First-principles data

At the r2SCAN+rVV10 level, SiHCl3(ads) on β-Si3N4(0001), surface termination 6.0 NH2/nm² + 6.0 NH/nm² (coverage 0.67 per nm², intact) shows a shortest nonbonded distance from adsorbate Si to surface N of 3.23 Å, a largest change in Si-Cl bond length on adsorption of 0.019 Å and a largest change in Si-H bond length on adsorption of -0.017 Å.